DD-r2SCAN predicts that a complex of the Si vacancy and substitutional P on the Si site in 4H-SiC (P6_3mc, No. 186) (hexagonal and quasi-cubic Si sites, net spin 3 μB at charge 0 and 2 μB at charge -1, metastable configuration at charge 0) has a mass-weighted lattice relaxation ΔQ between the 0 and -1 charge states of 0.77 amu^½ Å and a largest atom displacement on changing charge state, 0/-1 of 0.09 Å.
RPBE//rev-vdW-DF2 gives the reaction OH* → H* + O* on Ru/Si-terminated CsCl-type RuSi(110) precovered with 13.4 O per nm² (0.97 nm² cell) (remark: the surface itself rearranges; the layer rearranges into a lower form than its reference; the layer has a lower arrangement that the search missed; the barrier may be too high, as the path starts above the reactants' lowest state; counts from the reactant's rearranged layer; the top may be too high, as its layer is in a higher form than the reactant's; may include a further rebuilding of the surface) a barrier height from the adsorbed reactant to the transition state of 1.99 eV.
HSE06-D3(BJ)//r2SCAN+rVV10 gives the etch step (*Ge)(*Si)GeF2 + HF(g) → (*Ge)GeF3 + *SiH (HF breaking the Ge-Si back bond; once the site has reacted with 1 HF) on (100)-oriented Si0.5Ge0.5 with a 2×1 surface whose dimer atoms each carry one H (reactive Ge, pre-reaction bond lengths F 1.75, F 1.77, Si 2.39, Ge 2.43 Å, 2.39 Å bond broken, 1.22 nm² supercell) (remark: r2SCAN+rVV10 missed its lab check on barriers; one random arrangement of the alloy) an E_a (from the adsorbed state) of 2.07 eV, a ΔE_TS vs. isolated reactants of 1.70 eV and an E_a,rev of 1.80 eV.
r2SCAN+rVV10//rev-vdW-DF2 predicts that SiHCl3(ads) → SiCl3(ads) + H(ads) on WSi2(112) (tetragonal, Si termination, Cl precoverage 8.0 nm⁻²) (lateral cell area: 1.24 nm²) (remark: the same calculation in rev-vdW-DF2 missed its lab check on clean surfaces' barriers; the surface itself rearranges; the layer rearranges into a lower form than its reference; counts from the reactant's rearranged layer; the top may be too high, as its layer is in a higher form than the reactant's; may include a further rebuilding of the surface) has a barrier height from the adsorbed reactant to the transition state of 2.95 eV.
PBEsol ΔSCF on r2SCAN+rVV10 geometries predicts that a surface Si atom (bonded to 3 N, and to O of the adsorbate; 1.7 Å below the adsorbate-free surface's top heavy atom) beside reacted O3 (split into O (on N) and O2 (on Si)) on amorphous Si3N4 terminated with 4.3 F and 4.3 NH per nm² (surface coverage 0.86 nm⁻²) (remark: its lab check passed, but had no case like this; one small patch, and a learned potential made the glass; the surface is metastable, as it has a lower form; other products may be lower) has an E_B(Si 2p3/2) (adsorbate-free surface E_vac = 0, calibrated to one experimental line) of 106.98 eV and an E_B(Si 2p3/2) − E_B(substrate Si 2p3/2) of 0.12 eV.
rev-vdW-DF2 gives F adatom on Pt(111) (remark: this method missed its lab check on binding energies) a Gibbs adsorption energy within the harmonic approximation at 200 °C and 10 Pa of -2.14 eV, a Gibbs adsorption energy within the harmonic approximation at 300 °C and 10 Pa of -1.94 eV and a Gibbs adsorption energy within the harmonic approximation at 400 °C and 10 Pa of -1.75 eV.
DFT-LDA gives a bilayer of α-In2Se3-type Al2Se3 (fourfold side down) in AbBcA BcCaB stacking (sites lettered from the bottom, anions in capitals) (remark: not checked against measurements; rough, as the gap is nearly or fully closed) a valence-band maximum (VBM) vs. vacuum above the slab of -6.627 eV and an energy of the conduction band bottom with the top-side vacuum level set to zero of -6.576 eV.
r²SCAN gives an O atom (bonded to 4 Zn; 3.68 Å from the defect) at interstitial H (charge +1; as a hydroxyl; nearest metals Zn at 2.2 Å, Zn at 2.4 Å, Zn at 2.5 Å, Zn at 2.6 Å and Zn at 3.0 Å) in non-crystalline In-Zn oxide of metal composition In:Zn = 1:5 (remark: not checked against measurements; a learned potential made the glass; includes a lasting rearrangement of the glass; without the cell's charged background, about 0.2 eV higher per unit of positive charge; with the core hole its sign may differ) an O 1s BE shift (initial state only) vs. mean O BE of the defect-free film of -0.12 eV and an O 1s binding energy shift in the initial-state approximation, relative to the same atom without the defect of 0.01 eV.
r2SCAN+rVV10//rev-vdW-DF2 gives Mo(CH2CHCHCH2) on O/Mo(110) at an O precoverage of 8.0 atoms/nm² (lateral cell area: 1.12 nm²) (remark: the same calculation in rev-vdW-DF2 missed its lab check on clean surfaces; it binds differently on the clean surface) an E_ads − E_ads(clean surface), positive if weaker of 1.68 eV.
rev-vdW-DF2//r2SCAN+rVV10 predicts that the reaction In* + 3 F* + 2 NMe3(g) → In vacancy + InF3(NMe3)2(g) at a top In atom (originally bonded to 3 O and 3 F) on fluorinated bixbyite In2O3(111), F areal density 3.4 × 10¹⁴ cm⁻² (A = 1.78 nm² per surface cell) (remark: not checked against measurements) has an overall reaction energy per atom removed of 2.71 eV.
GGA-PBEsol predicts that interfacial Au in the Cu(111)/Ta-TaN(0001) coincidence interface (Ta-terminated TaN, WC structure type) (solute coverage 1 atom per 0.66 nm², 4:3 coincidence cell, 30° rotation, TaN strained -0.6% and -0.6%) (remark: the same calculation in r2SCAN missed its lab check; an idealized interface, with no sites tried inside the TaN; the conductor would break within itself first) has a Rice-Wang embrittlement energy per solute atom, signed negative for embrittlers and positive for cohesion enhancers, solute ending up on the Cu fracture surface of -0.51 eV.
DD-r2SCAN gives substitutional Cu on the Ti site in rutile TiO2 (P4_2/mnm, No. 136) (total spin moment of 2 μB in the -1 charge state and 1 μB in the -2 charge state) (remark: depends on the cell's size) an ε(-/2-) − E_v of 1.14 eV and an E_c − ε(-/2-) of 2.33 eV.
GGA-PBEsol predicts that phosphorus substituting for Si at the Σ3 (112)[1-10] symmetric tilt grain boundary in fluorite CoSi2 (segregant areal density 0.96 nm^-2) (remark: not checked against measurements; the solute's site lies off the boundary plane) has a lowest segregation energy relative to the same kind of site in bulk CoSi2 (negative if bound) of -0.05 eV.
rev-vdW-DF2 gives an ordered monolayer of the phosphonic acid C4H11O3P (R-PO(OH)2 → RPO3H* + H*, R = butyl, H* on a surface anion) on bare tetragonal SrTiO3(001), SrO-ended (3.3 molecules/nm², 1 per cell) (remark: protons moved, so the layer isn't quite the equation's product) a number of gauche defects in the tails of 0 per cell, a mean molecule–substrate bond count of 5 per molecule and an average O–Sr bond length (molecule–surface) of 2.61 Å.
r2SCAN molecular dynamics gives the recoil ejection of HfBr from the surface of hydroxylated monoclinic HfO2(001), with 7.6 bridging OH per nm², then modified (OH replaced by Br: 3.8 per nm²) (collective outward surface-normal recoil of 11.91 eV on HfBr with its co-shared ligands, 5 Hf-O and 1 Br-Hf substrate bonds, Hf 2.60 Å below the highest atom, 1.06 nm² cell, 0 K, one trajectory, ejecta = kicked atoms and ligands that came along, less those that separated) (remark: may be off, as the trajectory didn't conserve energy well) a μ of the departing fragment within its integration spheres at 253.3 fs of 0.00 μB, a μ of the departing fragment within its integration spheres at 313.3 fs of 0.00 μB, a μ of the departing fragment within its integration spheres at 368.52 fs of 0.00 μB, a μ of the departing fragment within its integration spheres at 424.74 fs of 0.00 μB, a μ of the departing fragment within its integration spheres at 499.67 fs of 0.00 μB and a μ of the departing fragment within its integration spheres at 595.02 fs of 0.00 μB.
DFT-LDA predicts that polar orthorhombic (Pca21) HfO2 with Al on 6.25% of the cation sites and Nb on 6.25% of the cation sites (clamped to the polar phase's (001) plane at +2% biaxial strain, in its own lowest orientation, one quasi-random Hf28Al2Nb2O64 cell) (remark: not checked against measurements) has a min(a_pc, b_pc, c_pc) of 4.885 Å, a length of the middle pseudocubic axis of 5.040 Å and a length of the longest pseudocubic cell edge of 5.282 Å.